When Na migration by the interstitial mechanism in V2AlC [P63/mmc] is calculated with DFT (r2SCAN), the local magnetic moment on Na in the most stable configuration is 0 μ_B, the relaxation volume in the lowest-energy state is 19.4 Å^3, the shortest Na-Al distance in the lowest-energy state is 2.19 angstrom and the shortest Na-V distance in the lowest-energy state is 2.48 angstrom.
When Cl on O's site next to Si on Al's site in alpha-Al2O3 [R-3c] (charge +1, spin 1/2, about C1 symmetry, nucleus: Cl with 3 Al at 2.12 to 2.23 Å and 1 Si at 2.38 Å, part of the defect, 2.38 Å from the atom with the most spin) is calculated with DD-PBE0 on HSE06 geometries (remark: this charge is never the stable one; the isotropic part lacks core polarization), the ³⁵Cl isotropic HFCC is 74.2 MHz and the anisotropic HFCC b for ³⁵Cl (A∥ = a_iso + 2b) is 10.9 MHz.
We ran r2SCAN+rVV10 on the polar Pca2₁ phase of HfO2 with 6.25 cat.% Sr and compensating vacancies on 3.12% of O sites (ε = +2% (biaxial), (111) film, Hf30Sr2O62 SQS supercell, uniform P reversal, oxygen moving across the cation planes via a Pbcm structure) (remark: not checked against measurements; the polar phase is strongly distorted) and found that its polarisation switching barrier is 153.9 meV per formula unit, its energy offset of the reversed-polarization state from the starting state, without dopant migration is 3.6 meV per formula unit, its spontaneous polarisation along c, taken as half the switched charge is 71.6 μC cm⁻² and its projection of the spontaneous electric polarisation onto the film normal is 40.3 μC cm⁻².
When the aqueous conversion of [Sn(C3H2O4)(OH)3(H2O)]⁻ (distorted octahedral, singlet, ligand bound by 2 carboxyl O) to [Sn(C3H2O4)(OH)3]⁻ (trigonal bipyramidal, singlet, ligand bound by 2 carboxyl O) (balanced by liquid water; ligand, in any protonation state: malonate) is calculated with r2SCAN-D4/SMD//B3LYP-D4 with no outer waters (remark: not checked against measurements), the Gibbs energy change under standard-state conditions at 25 °C is 17.0 kJ/mol.
We ran PBEsol (partly with r2SCAN force constants) + T-matrix and Boltzmann transport on a Sb-for-Zn substitution (Sb_Zn) in ZnInGaO4 (zinc indium gallium oxide) [R3m] (modeled as ordered, q = +3 defects at 1E20/cm³, no phonon scattering by electrons or holes) (remark: the same calculation in r2SCAN missed its lab check on dopants that give free carriers; the defect's scattering is probably a little low; the real, disordered material conducts heat much less well) and found that its average inverse relaxation time for phonon-defect scattering at 0.5 THz is 0.052 ns⁻¹, its average inverse relaxation time for phonon-defect scattering at 1 THz is 1.1 ns⁻¹ and its average inverse relaxation time for phonon-defect scattering at 2 THz is 63 ns⁻¹.
We ran r2SCAN+rVV10 on the etch step (*N)SiF3 + HF(g) + HF(g) → *NH + HF(g) + SiF4(g) (HF breaking the last Si-N back bond, with a second HF as the proton's relay; once the site has reacted with 2 HF) on amorphous Si3N4 with 4.3 NH2 and 4.3 NH per nm² (initial first coordination shell of one Si: F at 1.58, 1.58, 1.58 Å and N at 1.67 Å, in-plane cell area 1.16 nm²) (remark: one patch of a glass that a learned potential made; one site of one small amorphous model; the surface is metastable, as it has a lower form) and found that its zero-point correction to the activation barrier from the adsorbed state is -0.01 eV and its ZPE(TS) − ZPE(separated reactants) is 0.15 eV.
We ran PBEsol + harmonic transition-state theory on rescaled r2SCAN geometries and vibrations on S migration by the interstitial mechanism in TiSi [Pnma] (in the fastest direction, along [010], under 1 bar of S2, as if the solution stayed dilute and no compound formed) (remark: not checked against measurements) and found that its log10 P (permeability in atoms/m/s, T = 100 °C) is -28.6, its log10 P (permeability in atoms/m/s, T = 400 °C) is -8.2 and its log10 P (permeability in atoms/m/s, T = 800 °C) is 1.3.
We ran r2SCAN on r2SCAN+rVV10 geometries on a free-standing (0001) film of 6 cation layers cut from wurtzite (P63mc) ZnO (2×2 cell, with 3 × (Cl⁻ added on the positive face and H⁺ added on the negative face) per 36 Å² cell) (remark: not checked against measurements; unsure, as the film's gap is nearly or fully closed in r2SCAN+rVV10; includes the effect of the field from its faces' net charge; the bare film is only metastable) and found that its ΔE per surface charge pair added by HCl uptake, vs. the bare slab (negative if favorable) is -2.171 eV.
When gaseous BH2Me (name: methylborane) is calculated with binary-encounter-Bethe (BEB) theory on G0W0 levels//ωB97X-D3(BJ) (remark: not checked against measurements), the Maxwell-averaged electron ionisation rate coefficient ⟨σv⟩ at Te = 2 eV is 7.2e-17 m³/s, the Maxwell-averaged electron ionisation rate coefficient ⟨σv⟩ at Te = 3 eV is 8.2e-16 m³/s, the Maxwell-averaged electron ionisation rate coefficient ⟨σv⟩ at Te = 5 eV is 6.7e-15 m³/s and the Maxwell-averaged electron ionisation rate coefficient ⟨σv⟩ at Te = 10 eV is 3.9e-14 m³/s.
We ran rev-vdW-DF2 on an ordered monolayer of the carboxylic acid C7H5F9O2 (R-COOH → RCOO* + ½ H2, R = 1H,1H,2H,2H-perfluorohexyl) on bare Co(0001) surface (2.72 molecules/nm², 1 per cell) and found that its tail gauche bond count is 0 per cell, its average number of bonds anchoring the adsorbate to the surface is 2 per molecule and its mean molecule–substrate oxygen–cobalt bond distance is 1.96 angstrom.
When the gas-phase abstraction pathway from Ga(C2H5)3 + NH2 to Ga(C2H4)(C2H5)2 + NH3 is calculated with transition-state theory with Eckart tunneling on PW6B95-D3(BJ)//ωB97X-D3(BJ) (remark: overstated, as the saddle lies below the reactants), the log10 k_HPL at 100 °C (k in cm³/molecule/s) is -9.2, the log10 k_HPL at 200 °C (k in cm³/molecule/s) is -9.2, the log10 k_HPL at 300 °C (k in cm³/molecule/s) is -9.3 and the log10 k_HPL at 400 °C (k in cm³/molecule/s) is -9.5.
We ran transition-state theory on r2SCAN+rVV10 on the etch step (*O)3Si(OSi(CH3)3) + HF(g) + HF(g) → (*O)2SiF(OSi(CH3)3) + *OH + HF(g) (HF breaking the Si-O back bond, with a second HF as the proton's relay) on amorphous SiO2 bearing 2.1 trimethylsiloxy groups and 2.1 OH groups per nm² (Si site with initial Si-O bond lengths of 1.60, 1.60, 1.66 and 1.66 Å, cleavage of the 1.66 Å bond, 1.45 nm² surface cell) (remark: this method missed its lab check on barriers; one patch of a glass that a learned potential made; one site of one small amorphous model; the reference surface relaxed to a lower form) and found that its log₁₀ of the surface reaction rate constant k (s⁻¹) from the adsorbed state at 25 °C is -1.1, its log₁₀ of the surface reaction rate constant k (s⁻¹) from the adsorbed state at 250 °C is 4.0 and its log₁₀ of the surface reaction rate constant k (s⁻¹) from the adsorbed state at 600 °C is 6.7.
We ran HSE06 on r2SCAN geometries on an O atom (bonded to 2 In and 2 Zn; 3.00 Å from the defect) at interstitial H (charge -1; as H on metal; nearest metals Zn at 1.7 Å, Zn at 1.8 Å, In at 2.9 Å, Zn at 3.0 Å and Zn at 3.2 Å) in a-In-Zn-O (cation ratio In:Zn = 1:2) (remark: such values missed their lab check; a learned potential made the glass; usually not the lowest form at this charge) and found that its ¹⁷O quadrupolar coupling constant C_Q is 2.39 MHz.
When surface reaction AlH(CH3)2* → AlH(CH3)* + CH3* over Al-terminated θ-CuAl2(001) pre-covered by 2.2 adsorbed dmap per square nanometre (1.83 nm² cell, dmap: 1-dimethylamino-2-propoxide) is calculated with r2SCAN+rVV10//rev-vdW-DF2 (remark: this method puts whole depositions too far uphill; the layer rearranges into a higher form than its reference, and a lower one may exist; the surface itself rearranges), the ΔE of reaction with adsorbates at infinite separation is -0.30 eV.
We ran r2SCAN+rVV10 on the etch step SOCl2(g) → Cl (on 1 Al) + SOCl (on 1 Al and 1 N), with the surface's Al-N formed, and Al-N parted (SOCl2 breaking its S-Cl bond) on clean AlN(10-10) (0.93 nm² surface cell) (remark: crowded by its periodic images) and found that its highest occupied level of the slab relative to the vacuum level before reaction is -5.84 eV and its pre-reaction lowest unoccupied energy level of the slab with respect to vacuum is -2.73 eV.
We ran r2SCAN+rVV10 on a Pca2_1 Hf0.5Zr0.5O2(001) ferroelectric capacitor with Si-terminated CoSi2(001) electrodes under short-circuit boundary conditions (8 cation planes thick, ordered alloy, fluorite-type CoSi2 strained to fit the film, abrupt single-domain model, polarization counted from cubic fluorite, with 1/2 F added for each outermost cation at its top interface, polarized toward the top interface) (remark: not checked against measurements; the electrode is strained by up to 5.1%) and found that its Φn(top interface) − Φn(stoichiometric top interface) is 0.01 eV.